## bare Ta(110), ordered monolayer of the phosphonic acid C11H25O3P (R-PO(OH)2 → RPO3H* + ½ H2, R = undecyl)
rev-vdW-DF2 results
remark: this kind of calculation missed its lab check
packing density with the lowest energy per molecule (out of 3.72, 4.35 and 5.21): 3.72 molecules/nm²

## clean alpha-Al2O3 (0001), ordered monolayer of the carboxylic acid C8H8O2 (R-COOH → RCOO* + H*, R = benzyl, H* on a surface anion)
BEEF-vdW on rev-vdW-DF2 geometries results
remark: this kind of calculation missed its lab check; at one density or more, includes a rearrangement of the surface
packing density with the lowest energy per molecule (out of 2.56, 3.41 and 5.11): 2.56 molecules/nm²

## clean Pt(111), ordered monolayer of the sulfonic acid C4H10O3S (R-SO3H → RSO3* + ½ H2, R = butyl)
r²SCAN+rVV10 on rev-vdW-DF2 geometries results
remark: this kind of calculation missed its lab check; at one density or more, includes a rearrangement of the surface
packing density with the lowest energy per molecule (out of 3.75, 4.28 and 5): 4.28 molecules/nm²

## bare θ-TaN(0001), ending in Ta, ordered monolayer of the carboxylic acid C9H18O2 (R-COOH → RCOO* + ½ H2, R = octyl)
optB88-vdW on rev-vdW-DF2 geometries results
remark: this kind of calculation missed its lab check; at one density or more, a carboxylate has bent over, and binds through its carbon too
packing density with the lowest energy per molecule (out of 3.84, 4.48 and 5.38): 3.84 molecules/nm²

## bare Ni(111), ordered monolayer of the thiol C18H38S (R-SH → RS* + ½ H2, R = octadecyl)
optB88-vdW on rev-vdW-DF2 geometries results
remark: this kind of calculation missed its lab check
packing density with the lowest energy per molecule (out of 3.85, 4.81 and 5.5): 5.50 molecules/nm²

## bare MgO(100), ordered monolayer of the amine C4H11N (R-NH2 → RNH2*, R = butyl)
rev-vdW-DF2 results
remark: this kind of calculation missed its lab check
packing density with the lowest energy per molecule (out of 3.25, 3.79 and 4.55): 3.25 molecules/nm²

## bare TiN(100), ordered monolayer of the sulfonic acid C8H18O3S (R-SO3H → RSO3* + ½ H2, R = octyl)
BEEF-vdW on rev-vdW-DF2 geometries results
remark: this kind of calculation missed its lab check
packing density with the lowest energy per molecule (out of 3.2, 3.74 and 4.48): 3.20 molecules/nm²

## bare AlN(10-10), ordered monolayer of C6H6O (R-OH → RO* + H*, R = phenyl, H* on a surface anion)
r²SCAN+rVV10 on rev-vdW-DF2 geometries results
remark: this kind of calculation missed its lab check
packing density with the lowest energy per molecule (out of 2.59, 3.24 and 4.32): 3.24 molecules/nm²

## bare tetragonal SrTiO3(001), TiO2-ended, ordered monolayer of the alcohol C12H26O (R-OH → RO* + H*, R = dodecyl, H* on a surface anion)
optB88-vdW on rev-vdW-DF2 geometries results
remark: this kind of calculation missed its lab check; at one density or more, protons moved, so the layer isn't quite the equation's product
packing density with the lowest energy per molecule (out of 3.3 and 4.95): 3.30 molecules/nm²

## clean Al(111), ordered monolayer of the phosphonic acid C18H39O3P (R-PO(OH)2 → RPO3* + H2, R = octadecyl)
rev-vdW-DF2 results
remark: this kind of calculation missed its lab check; at one density or more, the molecules pull a cation off the surface, and may etch it
packing density with the lowest energy per molecule (out of 3.63, 4.15 and 4.84): 4.84 molecules/nm²

## bare GeO2(110) in the rutile structure, ordered monolayer of the thiol C6H6S (R-SH → RS* + H*, R = phenyl, H* on a surface anion)
BEEF-vdW on rev-vdW-DF2 geometries results
remark: this kind of calculation missed its lab check; sensitive to the slab's thickness; at one density or more, not every molecule is bonded to the surface; at one density or more, protons moved, so the layer isn't quite the equation's product
packing density with the lowest energy per molecule (out of 2.8, 3.74 and 4.2): 2.80 molecules/nm²

## bare WC(0001), ending in W, ordered monolayer of the thiol C6H6S (R-SH → RS* + ½ H2, R = phenyl)
optB88-vdW on rev-vdW-DF2 geometries results
remark: this kind of calculation missed its lab check; at one density or more, a ring has leant over, and binds through its carbons
packing density with the lowest energy per molecule (out of 3.42, 3.9 and 4.55): 3.90 molecules/nm²

## pristine RuAl(110), ordered monolayer of the carboxylic acid C11H5F17O2 (R-COOH → RCOO* + ½ H2, R = 1H,1H,2H,2H-perfluorodecyl)
optB88-vdW on rev-vdW-DF2 geometries results
remark: this kind of calculation missed its lab check; r2SCAN+rVV10's magnetism here may be an artefact
packing density with the lowest energy per molecule (out of 2.28, 2.66 and 3.19): 2.66 molecules/nm²

## H-terminated (111) face of diamond, one H on every top C atom, ordered monolayer of the alkyne C10H18 (C-H* + R-C≡CH → C-CH=CHR*, R = octyl)
r²SCAN+rVV10 on rev-vdW-DF2 geometries results
remark: this kind of calculation missed its lab check
packing density with the lowest energy per molecule (out of 3.65, 4.56 and 5.21): 4.56 molecules/nm²

## bare Rh(111), ordered monolayer of the phosphonic acid C12H27O3P (R-PO(OH)2 → RPO3* + H2, R = dodecyl)
rev-vdW-DF2 results
remark: this kind of calculation missed its lab check
packing density with the lowest energy per molecule (out of 3.22, 4.02 and 4.6): 4.02 molecules/nm²

## bare CoSi2(111), ending in a Si-Co-Si trilayer, ordered monolayer of the thiol C6H6S (R-SH → RS* + ½ H2, R = phenyl)
r²SCAN+rVV10 on rev-vdW-DF2 geometries results
remark: this kind of calculation missed its lab check
packing density with the lowest energy per molecule (out of 3.28 and 4.1): 3.28 molecules/nm²

## pristine ZrN(100), ordered monolayer of the carboxylic acid C7H6O2 (R-COOH → RCOO* + ½ H2, R = phenyl)
BEEF-vdW on rev-vdW-DF2 geometries results
remark: this kind of calculation missed its lab check
packing density with the lowest energy per molecule (out of 3.18, 3.82 and 4.77): 3.82 molecules/nm²

## bare monoclinic HfO2(001) substrate, ordered monolayer of the thiol C7H8S (R-SH → RS* + H*, R = benzyl, H* on a surface anion)
rev-vdW-DF2 results
remark: this kind of calculation missed its lab check; at one density or more, includes a rearrangement of the surface
packing density with the lowest energy per molecule (out of 2.53 and 3.79): 2.53 molecules/nm²

## clean Cu(100), ordered monolayer of the phosphonic acid C6H2F5O3P (R-PO(OH)2 → RPO3H* + ½ H2, R = pentafluorophenyl)
r²SCAN+rVV10 on rev-vdW-DF2 geometries results
remark: this kind of calculation missed its lab check
packing density with the lowest energy per molecule (out of 2.63, 3.16 and 3.94): 3.94 molecules/nm²

## clean Au(111), ordered monolayer of the amine C10H6F17N (R-NH2 → RNH2*, R = 1H,1H,2H,2H-perfluorodecyl)
rev-vdW-DF2 results
remark: this kind of calculation missed its lab check; without the herringbone reconstruction
packing density with the lowest energy per molecule (out of 2.29, 2.75 and 3.43): 2.29 molecules/nm²

## clean Ir(111), ordered monolayer of the phosphonic acid C11H25O3P (R-PO(OH)2 → RPO3H* + ½ H2, R = undecyl)
optB88-vdW on rev-vdW-DF2 geometries results
remark: this kind of calculation missed its lab check
packing density with the lowest energy per molecule (out of 3.93, 4.49 and 5.24): 4.49 molecules/nm²

## bare Re(0001), ordered monolayer of the thiol C8H18S (R-SH → RS* + ½ H2, R = octyl)
r²SCAN+rVV10 on rev-vdW-DF2 geometries results
remark: this kind of calculation missed its lab check
packing density with the lowest energy per molecule (out of 3.81, 4.36 and 5.08): 3.81 molecules/nm²

## bare wurtzite ZnO(10-10), ordered monolayer of the phosphonic acid C6H6F9O3P (R-PO(OH)2 → RPO3H* + H*, R = 1H,1H,2H,2H-perfluorohexyl, H* on a surface anion)
rev-vdW-DF2 results
remark: this kind of calculation missed its lab check
packing density with the lowest energy per molecule (out of 1.99, 2.39 and 2.98): 2.98 molecules/nm²

## bare Ag(111), ordered monolayer of the phosphonic acid C4H11O3P (R-PO(OH)2 → RPO3* + H2, R = butyl)
rev-vdW-DF2 results
remark: this kind of calculation missed its lab check
packing density with the lowest energy per molecule (out of 3.47, 3.97 and 4.63): 3.47 molecules/nm²